{"formula": "aluminium nitride (AlN)", "case": "Al-site Au (Au_{Al}), charge +2, spin 1, about C3v symmetry, nucleus: Al with 4 N at 1.86 to 1.92 Å, 1.92 Å from the atom with the most spin, mean of 3 alike", "xc": "DFT-HSE06", "remark": "the isotropic part lacks core polarization", "principal ²⁷Al hyperfine coupling of smallest magnitude [MHz]": -6.05, "²⁷Al principal hyperfine constant A_ii (middle in magnitude) [MHz]": -6.57, "principal ²⁷Al hyperfine coupling of largest magnitude [MHz]": -6.86}
{"formula": "wurtzite beryllium monoxide", "case": "Be-site K (K_{Be})", "xc": "r²SCAN with HSE06 band edges + a polaron self-interaction correction", "remark": "the host's gap may be too narrow; this method missed its lab check", "trap level E_t − E_v (-1/0) [eV]": 2.67, "trap depth E_c − E_t (-1/0) [eV]": 6.90}
{"formula": "Re_3/h-BN monolayer", "case": "unreacted with the surface", "xc": "rev-vdW-DF2", "remark": "the same calculation in r2SCAN+rVV10 missed its lab check; the flat form may be barely stable, or a saddle; the flat form isn't level", "ΔE(upright or heaped − flat-lying) [eV]": -0.51}
{"formula": "monoclinic gallium sesquioxide", "case": "O-site S (S_{O}), on the O site with 3 Ga neighbours at a mean 1.91 Å, net spin 1 μB at charge +3 and 0 μB at charge +2", "xc": "DFT-r2SCAN", "remark": "one charge is never the lowest (negative U); one charge would lose its carrier to a band; the host also self-traps holes; such energies were too low in their lab check", "vertical absorption energy for exciting a valence band electron to the defect at charge +3 [eV]": 0.87}
{"formula": "polar orthorhombic hafnium(IV) oxide", "sg": "Pca21, orthorhombic", "case": "C–Si defect pair (C_{O}–Si_{Hf}), charge -1, spin 1/2, on the O site with 4 Hf at a mean 2.18 Å, about C1 symmetry, nucleus: Hf with 6 O at 2.04 to 2.35 Å and 1 C at 2.33 Å, 2.33 Å from the atom with the most spin", "xc": "r²SCAN on HSE06 geometries", "remark": "this charge is never the stable one; the electron may be partly the host's own; the isotropic part lacks core polarization", "¹⁷⁷Hf isotropic hyperfine parameter a_iso [MHz]": 71.8, "¹⁷⁷Hf anisotropic hyperfine parameter b (A∥ = a + 2b) [MHz]": 10.0}
{"formula": "homogeneous gas-phase ligand exchange Sb(N(CH3)2)3 + SiH2Cl2 → Sb(N(CH3)2)2Cl + SiH2ClN(CH3)2", "xc": "ωB97X-D3(BJ)", "first reactant's reacting Sb–N bond length [angstrom]": 2.01, "Mayer bond index for the Sb-N bond that reacts in the first reactant": 0.89, "Hirshfeld charge q_Sb in reactant 1 [e]": 0.45, "second reactant's reacting Si–Cl bond length [angstrom]": 2.04, "BO_Mayer(Si–Cl) of the reacting bond in reactant 2": 1.18, "Hirshfeld charge at the Si center of the second reactant [e]": 0.35}
{"formula": "outward migration of atomic fluorine at the silicon-terminated (111) surface of NiSi2", "case": "the most weakly bound atom of an adsorbed layer of 9.8 F atoms/nm² (5 per cell), with the others left on the surface, from its most stable site up to 2.58 Å deep to that on the surface", "xc": "BEEF-vdW on rescaled rev-vdW-DF2 geometries", "remark": "not checked against measurements; the saddle leads to a state with another adatom moved; not the effective barrier, as the route passes a lower minimum that would trap the atom", "energy of the saddle point relative to the starting site, without zero-point energy [eV]": 0.01}
{"formula": "hydroxylated α-cristobalite SiO2(101) (4.9 OH/nm², single silanols)", "case": "etch step (*O)3SiCl + HCl(g) + H2O(g) → (*O)2SiCl2 + *OH + H2O(g) (HCl breaking the Si-O back bond, with H2O as the proton's relay), 1.63 nm² cell", "xc": "rev-vdW-DF2//r²SCAN+rVV10", "remark": "not checked against measurements; a proton is already shared or passed in the adsorbed state", "simultaneous adsorption energy of both reactant molecules (below zero when bound) [eV]": -1.29}
{"formula": "single W adatom on Pd-substituted Ru(0001) (Pd in 1/4 of the top layer)", "xc": "transition-state theory on PBEsol with r²SCAN+rVV10's prefactor", "remark": "not checked against measurements; the added element's arrangement is assumed", "rate constant k_hop(25 °C) per path, easiest direction [s⁻¹]": 1.1e-16, "rate constant k_hop(100 °C) per path, easiest direction [s⁻¹]": 5.5e-11, "rate constant k_hop(250 °C) per path, easiest direction [s⁻¹]": 0.00017, "rate constant k_hop(400 °C) per path, easiest direction [s⁻¹]": 0.67}
{"formula": "interstitial H near the SiO2/Si(111) interface", "case": "0.1 Å into the amorphous SiO2 from interface 1, bonded to 2 Si at charge +1, bonded to 1 Si at charge -1, Fermi level at the VBM of Si, against H2 molecules", "xc": "DFT-HSE06", "remark": "one site in one model; not checked against measurements", "formation energy of the +1 charge state [eV]": 0.35, "formation energy of the 0 charge state [eV]": 1.06, "formation energy of the -1 charge state [eV]": 1.76}
{"formula": "the reaction AlCl2I* → AlCl2* + I* on Al/Cu-terminated η2-CuAl(001) (axes b < c < a)", "xc": "rev-vdW-DF2", "remark": "this method missed its lab check", "energy barrier for the surface reaction from the adsorbed initial state [eV]": 0.36, "transition-state level on the energy profile, with the gas-phase reactant as zero [eV]": -1.94}
{"formula": "the gas-phase ligand exchange Ti(N(CH3)2)2Cl2 + SiH2Cl2 → Ti(N(CH3)2)Cl3 + SiH2ClN(CH3)2", "xc": "ωB97M-V//ωB97X-D3(BJ)", "remark": "not checked against measurements; a lower saddle may exist", "TS enthalpy at 298 K relative to separated reactants (singlet pathway, step 2 of 2) [kJ/mol]": 12.5}
{"formula": "clean W(110) surface", "case": "C atom (bonded to H and 2 C, and to W of the surface) of intact adsorbed HfCp(NMe2)3, coverage 0.88 per nm²", "xc": "r²SCAN ΔSCF on r²SCAN+rVV10 geometries", "remark": "its lab check passed, but had no case like this; partly dissociated, with a bond stretched by over 18%", "C 1s BE (vs. E_F, one-point calibration to experiment) [eV]": 284.09}
{"formula": "amorphous In-Zn oxide (In:Zn = 2:1)", "case": "In atom (bonded to 5 O; 3.66 Å from the defect) at two interstitial H from a split H2 (charge 0; as one H on metal and a hydroxyl; the metals nearest to either H are Zn at 1.6 Å, Zn at 1.7 Å, In at 2.6 Å, Zn at 2.6 Å and In at 2.6 Å)", "xc": "DFT-r2SCAN", "remark": "not checked against measurements; a learned potential made the glass; with the core hole its sign may differ", "In 1s binding energy shift without final-state effects, relative to the In average in the defect-free film [eV]": 0.32, "initial-state In 1s core-level binding energy shift relative to the same atom in the defect-free structure [eV]": 0.00}
{"formula": "N2 adsorbed on bare bixbyite In2O3(111)", "case": "coverage 0.56 per nm², intact", "xc": "r²SCAN+rVV10 in VASP", "adsorption energy (negative if bound) [eV]": -0.24}
{"formula": "bare SnO2(110) in the rutile structure", "case": "ordered monolayer of the carboxylic acid C13H10O2 (R-COOH → RCOO* + H*, R = biphenyl-4-yl, H* on a surface anion)", "xc": "optB88-vdW on rev-vdW-DF2 geometries", "remark": "this kind of calculation missed its lab check; sensitive to the slab's thickness; at one density or more, not every molecule is bonded to the surface; at one density or more, protons moved, so the layer isn't quite the equation's product", "most favourable monolayer density in terms of energy per molecule (of 2.33, 3.11 and 4.66) [molecules/nm²]": 2.33}
{"formula": "regular Si–Si bond with an extra H near the interface of SiO2 on Si0.5Ge0.5(001) strained to the silicon lattice", "case": "1.6 Å into the Si0.5Ge0.5 from interface 1", "xc": "DFT-HSE06", "remark": "one site in one model; not checked against measurements", "E_bind of H (isolated-atom reference, positive = stable against loss of the atom), same charge +1 with and without the atom [eV]": 2.73, "E_b vs. free H atom (E_F = E_V of Si0.5Ge0.5, positive when bound) [eV]": 1.34}
{"formula": "two-dimensional GeSe monolayer with the SnS-type lattice", "case": "at -2% strain along the armchair axis with the other axis held, in a form that is relaxed from a start with the two planes slid opposite ways, and the metals close together between the chalcogens, on the polar form's lattice", "xc": "r²SCAN+rVV10", "remark": "not checked against measurements; the gap closes away from the polar form, so it's sensitive to the k-mesh", "E − E_polar [meV per 4-atom cell]": -83.69}
{"formula": "bilayer of a-Al2O3 on top of a-InGa3Zn2O8", "case": "O atom (bonded to 3 Al at 1.78 to 1.83 Å; 4.1 Å from the defect's centre; 2.2 Å into the amorphous Al2O3 from the interface) at Sn on Ga's site with added H (charge 0; 1.1 Å into the amorphous InGa3Zn2O8 from the interface) in a stack", "xc": "DFT-HSE06", "remark": "one small model of the interface", "ground-state intrinsic atomic orbital (IAO) charge on the oxygen atom [e]": -0.89}
{"formula": "Co2(CO)6(HC≡CtBu) adsorbed on the clean Cu(111) surface", "case": "coverage 0.67 per nm², intact", "xc": "r²SCAN+rVV10", "remark": "partly dissociated, with a bond stretched by over 18%", "change in surface work function due to the adsorbate [eV]": 0.03}
{"formula": "oxygen vacancy with an added fluorine atom near the interface of amorphous Al2O3 deposited on monolayer MoS2", "case": "1.5 Å into the amorphous Al2O3 from interface 1", "xc": "r²SCAN+rVV10", "remark": "one site in one model; includes a wider rearrangement of the stack; a lower structure may be missing; not checked against measurements", "binding energy (positive if bound) relative to interstitial F 5.2 Å into the amorphous Al2O3 (Fermi level at the VBM of monolayer MoS2) [eV]": 0.96, "binding energy (positive if bound) relative to interstitial F 5.2 Å into the amorphous Al2O3 (Fermi level at mid-gap of monolayer MoS2) [eV]": 0.96, "binding energy (positive if bound) relative to interstitial F 5.2 Å into the amorphous Al2O3 (Fermi level at the CBM of monolayer MoS2) [eV]": 0.96}
{"formula": "cuprite (red copper oxide)", "case": "interstitial H (H_{i}), net spin 1 μB at charge 0 and 0 μB at charge -1, in a metastable form at charge -1", "xc": "DFT-r2SCAN", "remark": "one charge would lose its carrier to a band; such barriers missed their lab check, and real ones can be far lower", "classical electron capture barrier at charge 0 from the configuration coordinate diagram [eV]": 0.27, "activation barrier for capture of an electron at charge 0, Marcus model [eV]": 0.29, "classical hole capture barrier at charge -1 from the configuration coordinate diagram [eV]": 2.32}
{"formula": "C", "sg": "Fd-3m", "case": "Cd on C's site, charge 0, spin 1, about C3v symmetry, nucleus: C with 4 C at 1.52 to 1.55 Å, 2.29 Å from the atom with the most spin, mean of 6 alike", "xc": "r²SCAN on HSE06 geometries", "net spin within the atom's Voronoi cell [electrons]": 0.036}
{"formula": "gas-phase abstraction Rh(EtCp)(cod) + CH3 → Rh(cyclo[C(CHCH3)CHCHCHCH])(cod) + CH4", "case": "cod: 1,5-cyclooctadiene", "xc": "ωB97X-D3(BJ)", "first reactant's reacting C–H bond length [angstrom]": 1.10, "Mayer bond index for the C-H bond that reacts in the first reactant": 0.93, "Hirshfeld charge q_Rh in reactant 1 [e]": 0.35, "net atomic charge on the first reactant's reaction-site C from Hirshfeld population analysis [e]": -0.07}